Within r2SCAN, PtRuW2 [Pmmm] is found to have a cell length a of 2.768 angstrom, a b of 3.918 angstrom, a unit-cell parameter c of 5.531 angstrom, a mass per unit volume of 18.38 g/cm3 and an average nearest-neighbour interatomic distance of 2.680 angstrom.
Bi2NaO6Sc [R3] (+1.5% biaxial strain in the (0001) plane) was studied in r2SCAN, where its cell length a equals 5.688 angstrom, its unit-cell parameter c equals 15.24 angstrom, its mass per unit volume equals 6.788 g/cm3, its average nearest-neighbour interatomic distance equals 2.151 angstrom, its minimum first-shell distance around Bi equals 2.109 angstrom and its maximum first-shell bond length around bismuth equals 2.403 angstrom.
Experimentally, AlB2 (P6/mmm) has a = 3.006 Å (hexagonal) and a density of 3.19 g/cm³ (hexagonal, X-ray). Within r2SCAN, AlB2 [P6/mmm] is found to have a cell length a of 2.994 angstrom, a unit-cell parameter c of 3.261 angstrom, a mass per unit volume of 3.187 g/cm3, an average nearest-neighbour interatomic distance of 1.945 angstrom, a minimum first-shell distance around B of 1.729 angstrom and a maximum first-shell bond length around boron of 1.729 angstrom.
Within r2SCAN, MgNZr3 [Pmmm] (-1.2% biaxial strain in the (100) plane) is found to have a cell length a of 3.348 angstrom, a b of 4.373 angstrom, a unit-cell parameter c of 6.412 angstrom, a mass per unit volume of 5.517 g/cm3, an average nearest-neighbour interatomic distance of 2.418 angstrom and a minimum first-shell distance around Zr of 2.187 angstrom.
BeCu2BrCl3 [Cm] (-1.6% biaxial strain in the (010) plane) was studied in HSE06, where its cell length a equals 7.715 angstrom, its b equals 8.101 angstrom, its unit-cell parameter c equals 6.113 angstrom, its mass per unit volume equals 3.529 g/cm3, its average nearest-neighbour interatomic distance equals 2.138 angstrom and its minimum first-shell distance around Be equals 2.016 angstrom.
AsCs2F6Rb [Fm-3m] was studied in r2SCAN, where its cell length a equals 9.431 angstrom, its mass per unit volume equals 4.278 g/cm3 and its average nearest-neighbour interatomic distance equals 2.375 angstrom.
When PtSn2 (Fm-3m) is measured, a = 6.42 Å (cF12). Within r2SCAN, fluorite-type PtSn2 is found to have a cell length a of 6.484 angstrom, a mass per unit volume of 10.54 g/cm3, an average nearest-neighbour interatomic distance of 2.808 angstrom, a minimum first-shell distance around Pt of 2.808 angstrom and a maximum first-shell bond length around platinum of 2.808 angstrom.
BiLiTe2 [R-3m] was studied in r2SCAN, where its cell length a equals 4.395 angstrom, its unit-cell parameter c equals 21.37 angstrom, its mass per unit volume equals 6.566 g/cm3 and its average nearest-neighbour interatomic distance equals 3.077 angstrom.
Cs2Li4AsSb [Pmm2] was studied in HSE06, where its cell length a equals 4.640 angstrom, its b equals 7.324 angstrom, its unit-cell parameter c equals 6.911 angstrom, its mass per unit volume equals 3.466 g/cm3 and its average nearest-neighbour interatomic distance equals 2.857 angstrom.
Within r2SCAN, Al2As2GaSb [Cm] is found to have a cell length a of 13.68 angstrom, a b of 4.131 angstrom, a unit-cell parameter c of 5.833 angstrom, a mass per unit volume of 4.399 g/cm3, an average nearest-neighbour interatomic distance of 2.490 angstrom and an interaxial angle β in the conventional cell of 115.2 °.
ordered Mg0.8Zn0.2O [R-3m] (+1.6% biaxial strain in the (0001) plane) was studied in r2SCAN, where its cell length a equals 3.027 angstrom, its unit-cell parameter c equals 36.20 angstrom, its mass per unit volume equals 4.207 g/cm3, its average nearest-neighbour interatomic distance equals 2.118 angstrom, its minimum first-shell distance around Mg equals 2.106 angstrom and its maximum first-shell bond length around magnesium equals 2.122 angstrom.
ZrTiCSe [R3m] was studied in PBEsol, where its cell length a equals 3.318 angstrom, its unit-cell parameter c equals 18.20 angstrom, its mass per unit volume equals 6.605 g/cm3 and its average nearest-neighbour interatomic distance equals 2.318 angstrom.